First-principles data

Crystal	Space group	System	Theory	Remark	Result
wurtzite AlN	P63mc	Cr on Al's site, in its lowest form at each charge	r²SCAN	not checked against measurements	P<sub>min</sub> (q = -1, E<sub>F</sub> at VBM), lowest principal value of the elastic dipole tensor P<sub>ij</sub> (P > 0 for expansion) -1.0 eV; elastic dipole P<sub>mid</sub> (intermediate eigenvalue, positive for outward expansion of the crystal), charge -1, E<sub>F</sub> = VBM 12.3 eV; highest principal component of the elastic dipole tensor, P<sub>max</sub> (charge state -1, Fermi level at the valence band maximum, positive for expansion of the host) 12.3 eV
Cu(110) surface carrying 8.4 adsorbed nitrogen atoms per nm², with no termination before adsorption	-	0.72 nm² slab cell	r²SCAN+rVV10	a rebuilt layer, which a real surface needn't reach	mean net atomic charge (Bader) before modification, surface Cu that gains 2 added N neighbors -0.01 e; average Bader charge on surface Cu atoms with 2 added N, after surface modification 0.54 e; initial mean bond distance to back-bonded Cu neighbors, intact bonds, for surface Cu that takes up 2 added N 2.482 Å; final mean length of surviving Cu–Cu back bonds at surface Cu coordinated by 2 added N 2.617 Å
rhombohedral ZnInGaO<sub>4</sub>	R3m	Mg<sub>In</sub>, modeled as ordered, q = -1 defects at 1E20/cm³, 300 K, single-mode relaxation-time approximation, no phonon scattering by electrons or holes	HSE06 (partly with r²SCAN force constants) + T-matrix and Boltzmann transport	the same calculation in r2SCAN missed its lab check on dopants that give free carriers; the defect's scattering is probably a little low; the real, disordered material conducts heat much less well	ν at 50% cumulative κ<sub>L</sub> 1.7 THz; phonon MFP Λ at κ<sub>cum</sub>/κ<sub>L</sub> = 50% 170 nm
amorphous SiO<sub>2</sub> surface with an OH density of 4.1 nm⁻²	-	reaction acetone → C3H6O* (in which the surface's O-Si bond parts), in-plane cell area 1.45 nm²	optB88-vdW//r²SCAN+rVV10	not checked against measurements; one patch of a glass that a learned potential made; the slab has a lower form	ΔE, separated reactants → adsorbed products -1.26 eV
bare TiN(100) surface	-	Cl atom (bonded to Ta, and to Ti of the surface; one of 4 alike) of intact adsorbed TaCl5, coverage 0.86 × 10¹⁴ cm⁻²	PBEsol ΔSCF on r²SCAN+rVV10 geometries	its lab check passed, but had no case like this	Fermi-referenced Cl 2p3/2 XPS binding energy calibrated to a single measured peak 199.28 eV
hydroxylated monoclinic HfO2(-111), with 2.3 terminal OH and 2.3 bridging OH per nm²	-	surface Hf atom (bonded to 6 O, and to O of the adsorbate; 1.9 Å below the adsorbate-free surface's top heavy atom; one of 2 alike) beside intact adsorbed MeSO3H, coverage 0.76 per nm²	HSE06 ΔSCF on r²SCAN+rVV10 geometries	its lab check passed, but had no case like this; at best metastable, as a reacted form is lower; less sure for a transition metal in a compound	Hf 4f7/2 binding energy shift relative to the substrate peak 0.24 eV
amorphous In-Zn oxide (In:Zn = 1:1)	-	In atom (neighbours O at 2.21, 2.27, 2.27, 2.29, 2.30, 2.33 and 2.34 Å; nearest metal Zn at 2.93 Å; 4.65 Å from the defect) at an O vacancy (charge +1; the missing O was bonded to 1 In and 3 Zn; nearest metals In at 1.7 Å, Zn at 2.2 Å, Zn at 2.4 Å, Zn at 2.9 Å and Zn at 3.3 Å)	r²SCAN	a learned potential made the glass; it may ionize in a larger cell; this form is never the stable one in HSE06	s-projected atomic spin population (PAW sphere) 0.002 electrons; n<sub>p</sub>↑ − n<sub>p</sub>↓ within the atomic PAW sphere 0.000 electrons; local d spin magnetization in the PAW sphere 0.000 electrons
NH<sub>2</sub>/NH-terminated amorphous Si<sub>3</sub>N<sub>4</sub> (4.3 NH<sub>2</sub>/nm², 4.3 NH/nm²)	-	reaction Ru(tmm)(CO)3 → Ru(tmm)(CO)2* + CO (Ru(tmm)(CO)3 = tricarbonyl(trimethylenemethane)ruthenium) at a full inhibitor layer of benzenethiol (bound by PhSH + NH2* → C6H5S* + NH3; 3.4 per nm²), 1.16 nm² periodic slab, gas held at 10 Pa	transition-state theory on optB88-vdW//r²SCAN+rVV10	not checked against measurements; a higher saddle may lie on the way; from a constrained structure, not a true saddle; its edge-sharing tetrahedra may be unusually reactive; one patch of a glass that a learned potential made; the slab has a lower form; with estimated vibrations	activation energy for reaction out of the adsorbed state from the Arrhenius equation at 250 °C 2.95 eV; log k (base 10, k in s⁻¹) for the surface reaction from the adsorbed state at 250 °C -14.9; decadic logarithm of the reverse reaction rate constant, k in s⁻¹, at 250 °C 11.5; log10 of the reactive sticking coefficient at 250 °C -27.4
gaseous MoCp2Me2⁻	-	doublet, anion of: bis(cyclopentadienyl)dimethylmolybdenum	ωB97X-D3(BJ)	-	shortest center-to-ligand Mo-C distance 2.184 Å; maximum Mo–C distance (central atom to ligand) 2.826 Å; ∠C–Mo–C 78 degrees; θ<sub>min</sub>(C–Mo–Cp) 110 degrees; largest C–Mo–Cg angle (Cg = Cp ring centroid) 111 degrees; Cp(centroid)–Mo–Cp(centroid) angle 126 degrees
pair of neutral Ca and Ir atoms in vacuum	-	lowest electronic state found, head-on collision, vs. center-of-mass energy	scalar-relativistic LDA	not checked against measurements; lacks spin-orbit coupling, which matters here	minimum interatomic separation R<sub>min</sub> in a collision at 1 eV 1.614 Å; minimum interatomic separation R<sub>min</sub> in a collision at 3 eV 1.561 Å; minimum interatomic separation R<sub>min</sub> in a collision at 10 eV 1.448 Å; minimum interatomic separation R<sub>min</sub> in a collision at 30 eV 1.285 Å; minimum interatomic separation R<sub>min</sub> in a collision at 100 eV 1.058 Å
the gas-phase dissociation ReO2 → ReO + O	-	-	r²SCAN-D4//ωB97X-D3(BJ)	not checked against measurements; a ground state's spin is unsure; lacks the spin-orbit correction	bond cleavage energy at 0 K 7.28 eV
CHC* dissociation into CH* and C* on Mo(110) with 6.2 preadsorbed O atoms per nm²	-	slab cell with a surface area of 1.12 nm²	r²SCAN+rVV10//rev-vdW-DF2	the same calculation in rev-vdW-DF2 missed its lab check on clean surfaces' barriers; the layer rearranges into a higher form than its reference, and a lower one may exist	reverse E<sub>a</sub> relative to isolated adsorbed products 1.81 eV
the gas-phase dissociative ionization e⁻ + Pd(CO)4 → Pd(CO)3 + CO⁺ + 2 e⁻	-	-	PBE0-D3(BJ)//ωB97X-D3(BJ)	not checked against measurements	thermochemical onset at 0 K 14.45 eV
amorphous Ga-Zn-O with Ga:Zn = 1:1	-	Zn atom (bonded to 4 O; 2.80 Å from the defect) at interstitial H (charge +1; as a hydroxyl; nearest metals Zn at 2.3 Å, Zn at 2.4 Å, Zn at 2.5 Å, Zn at 2.8 Å and Zn at 3.2 Å)	r²SCAN	such values missed their lab check; a learned potential made the glass	⁶⁷Zn quadrupolar coupling constant C_Q -19.6 MHz; electric-field-gradient (EFG) asymmetry η 0.51
adsorbate-free W(110)	-	surface W atom (bonded to H and 10 W, and to 2 C of the adsorbate; 0.1 Å above the adsorbate-free surface's top heavy atom; one of 2 alike) beside reacted AlEt3 (split into C2H5Al (on W) and 2 × C2H5 (on W)), coverage 0.88 × 10¹⁴ cm⁻²	r²SCAN ΔSCF on r²SCAN+rVV10 geometries	its lab check passed, but had no case like this; other products may be lower	Fermi-referenced W 4f7/2 XPS binding energy calibrated to a single measured peak 31.41 eV; W 4f7/2 binding energy shift relative to the substrate peak 0.02 eV; initial-state contribution to the W 4f7/2 core-level shift relative to the substrate peak 0.18 eV; final-state contribution to the W 4f7/2 core-level shift relative to the substrate peak -0.16 eV
α-Al<sub>2</sub>O<sub>3</sub>	R-3c	Li<sub>Al</sub>, -2 charge state, excluding phonon scattering by free carriers, isotropic average	HSE06 (partly with r²SCAN force constants) + T-matrix and Boltzmann transport	the same calculation in r2SCAN missed its lab check on dopants that give free carriers; the defect's scattering is probably a little low	critical defect density n<sub>c</sub> for a 10% loss of lattice thermal conductivity (LTC) at 300 K 9.5e+19 per cm³
Cu<sub>2</sub>O(100) with 5.6 bridging OH/nm² (model of native copper oxide)	-	reaction C4H9S* + H2 → BuSH + H* at a full inhibitor layer of butanethiol (bound by BuSH + OH* → C4H9S* + H2O; 5.6 per nm²), in-plane cell area 1.43 nm²	r²SCAN+rVV10	-	r(H–Cu) for the bond formed, product structure 1.57 Å
ruthenium adatom on freestanding polycrystalline-type graphene with a 21.8° tilt grain boundary of pentagon-heptagon (5-7) dislocations	-	at its adsorption site	r²SCAN+rVV10	this method missed its lab check	magnitude of z relative to the sheet midplane 1.62 Å
an extra Ru atom in amorphous La2O3	-	charge 0, mean over cells' lowest sites	r²SCAN	this method missed its lab check; a learned potential made the glass	NN distance around Ru 2.01 Å
clean ruthenium (0001) surface	-	reaction Hf(NO3)4 → HfN4O12* (with its ring open) at a full inhibitor layer of acetylacetone (enol) (bound by Hacac → C5H7O2* + ½ H2; 2.5 per nm²), less one molecule per cell,, in-plane cell area 1.57 nm²	r²SCAN+rVV10	other bonds change too	Bader charge of the reacting O atom at the transition state -0.87 e; Bader charge of the reacting N atom at the transition state 0.04 e
cleavage of hydrogen from surface-bound W(OH)F<sub>4</sub>, with WOF<sub>4</sub> and H both staying adsorbed, on tetragonal WSi<sub>2</sub>(112) terminated by silicon	-	-	harmonic transition-state theory on RPBE//rev-vdW-DF2	a lower minimum than the products' lies just after the saddle	log10 of the reverse rate coefficient in s⁻¹ per surface site at 300 °C, for unit coverages of the reacting species -3.2
diamond-cubic Ge	-	Se<sub>Ge</sub>, at the measured lattice, charge 0, atom: Ge with 3 Ge at 2.44 Å and 1 Se at 2.58 Å, 2.6 Å from the defect	HSE06 ΔSCF on r²SCAN geometries	such values missed their lab check; one k-point can split like atoms by about 0.3 eV; less sure, as charge may have moved towards the hole	Ge 2p core-level shift relative to the perfect crystal 0.10 eV
Ir/1H-MoSe<sub>2</sub> free-standing monolayer with one Se2 double vacancy, both Se atoms of a column removed (one Ir atom)	-	-	r²SCAN+rVV10	this method missed its lab check	adsorption energy at the most stable site, relative to the isolated atom (positive = bound) 5.47 eV; saddle-point energy for passing through, measured from the free-atom limit -5.02 eV; energy relative to bulk Ir at its deepest site 2.11 eV; energy change on moving one Ir atom from the bulk to the transition state for crossing the sheet 2.56 eV; relative energy of the deepest site (zero: adatom on pristine sheet) -2.57 eV; energy change from an adatom on the pristine sheet to the transition state for crossing the sheet -2.12 eV
clean Si(001)-2×1	-	band of the antisymmetric deformation of CH3 bonded to Si (2 modes per cell) at the reacting site after the step SiH3CH3(g) → SiH2CH3* + H* (at neighbouring atoms of two dimers in one row (bare Ge and bare Ge)), 2.4 nm² cell	rev-vdW-DF2	the product may have lower forms	harmonic freq. (intensity-weighted avg.) 1395 cm-1